First-principles data

1. tetragonal GaMn<sub>4</sub>Hf<sub>5</sub> [P4/mmm]: BLYP (remark: doubtful: it includes the strain energy of another functional's geometry) ΔE<sub>f</sub> -0.17 eV/atom
2. tetragonal GaMg<sub>8</sub> [I4/mmm]: DFT-LDA (remark: doubtful: it includes the strain energy of another functional's geometry) ΔE<sub>f</sub> -0.03 eV/atom
3. hexagonal Zn<sub>6</sub>Zr<sub>2</sub>Sc [P6/mmm]: r2SCAN+rVV10 ΔE<sub>f</sub> -0.37 eV/atom
4. monoclinic In<sub>2</sub>Po<sub>5</sub> [C2/m]: r2SCAN+D4 ΔE<sub>f</sub> -0.22 eV/atom
5. monoclinic SnTi<sub>2</sub>S<sub>4</sub>Te<sub>2</sub> [Cm]: optB88-vdW ΔE<sub>f</sub> -1.01 eV/atom
6. tetragonal Al<sub>5</sub>Ni<sub>2</sub>Ti [I4/mmm]: DFT (PBEsol) ΔE<sub>f</sub> -0.56 eV/atom
7. tetragonal Fe<sub>2</sub>Ti<sub>5</sub>Ta [P-4m2]: AM05 (remark: doubtful: it includes the strain energy of another functional's geometry) ΔE<sub>f</sub> -0.07 eV/atom
8. SrGeF [R-3m]: PET-MAD-S 1.6 (machine-learned potential) ΔE<sub>f</sub> -2.39 eV/atom
9. monoclinic W<sub>2</sub>Sc<sub>2</sub>C<sub>3</sub> [C2/m]: DFT-LDA (remark: doubtful: it includes the strain energy of another functional's geometry) ΔE<sub>f</sub> -0.51 eV/atom
10. monoclinic TlAsP<sub>2</sub>Se<sub>6</sub> [P2<sub>1</sub>]: r2SCAN meta-GGA ΔE<sub>f</sub> -0.21 eV/atom
11. trigonal RhTeBr [P3m1], atomically thin sheet, 1 layer: HSE06+D3(BJ) (remark: doubtful: it includes the strain energy of another functional's geometry) ΔE<sub>f</sub> -0.56 eV/atom
12. orthorhombic ordered Ba<sub>0.5</sub>Ca<sub>1.5</sub>Ge [Pmc2<sub>1</sub>]: r2SCAN+D3(BJ)-ATM+SOC (remark: doubtful: it includes the strain energy of another functional's geometry) ΔE<sub>f</sub> -0.72 eV/atom
13. trigonal ordered Sc<sub>0.5</sub>In<sub>0.5</sub>N [P3m1]: DFT (PBEsol) ΔE<sub>f</sub> -0.88 eV/atom
14. orthorhombic ordered HgSn<sub>0.5</sub>Si<sub>0.5</sub>P<sub>2</sub> [Ama2]: r2SCAN meta-GGA ΔE<sub>f</sub> -0.01 eV/atom
15. monoclinic Ga<sub>4</sub>BNP<sub>4</sub> [Cm]: r2SCAN meta-GGA ΔE<sub>f</sub> -0.35 eV/atom
16. Ba2Rh [P42/mnm]: DFT (PBEsol) ΔE<sub>f</sub> -0.11 eV/atom